First-principles data

crystal & space group & system & functional & remark & isotropic part of the ⁸⁹Y hyperfine tensor [MHz] & ⁸⁹Y uniaxial hyperfine constant (A∥ − a_iso)/2 [MHz] \\
\hline
cubic Y2O3 & Ia-3 & F on O's site next to Hf on Y's site, charge -2, spin 1, on the Y site with 6 O at a mean 2.28 Å, about C1 symmetry, nucleus: Y with 6 O at 2.28 to 2.35 Å, 3.75 Å from the atom with the most spin & r²SCAN on HSE06 geometries & hardly checked against measurements for such a metal; the orbital term is left out, and may be large; the isotropic part lacks core polarization & -19.1 & -1.04 \\